HSE06@PBE predicts that trigonal Ga4 Se3 Te1 (P3m1, trigonal) (+0.5% uniaxial strain along [0001]) has a computed band gap of 1.1 eV.
PET-MAD-S 1.6 (machine-learned potential) gives alpha-Cd3TeO6 (+1% biaxial strain in the (001) plane) a volume of 13 Å³ per atom.
GGA-PBE predicts that trigonal As1 Bi1 Cd2 Se6 (P31m, trigonal) has a volume of 27 Å³ per atom.
GGA-PBE predicts that orthorhombic C2 Li1 Na1 (Imm2, orthorhombic) (+2% biaxial strain in the (010) plane) has a lattice constant b of 5.052 Å, a lattice constant c of 6.093 Å, a density of 1.412 g/cm³, a mean distance to the nearest neighbour of 1.822 Å and a strain normal to the (010) plane of -0.889 %.
optB88-vdW gives tetragonal Hf1 Nb1 O6 Pb2 (P4/mmm, tetragonal) (-0.75% biaxial strain in the (001) plane) (remark: doubtful) an energy relative to the unstrained cell of 1.629 meV/atom.
GGA-PBE gives orthorhombic Hf1 Si4 Zr1 (F222, orthorhombic) a density of states within about 0.2 eV of the Fermi level of 0.318 states/eV per atom.
rev-vdW-DF2 predicts that PbGeSSe (Pmn21) (on the lattice of SnGeSSe) has a mean distance to the nearest neighbour of 2.659 Å and a mean distance from the Pb site to its 3 nearest neighbours of 2.796 Å.
PBE+D3(BJ) gives HfZrSe4 (C2/m) (+1.5% biaxial strain in the (100) plane) a lowest optical phonon at the zone centre (negative if imaginary) of 56.45 cm⁻¹.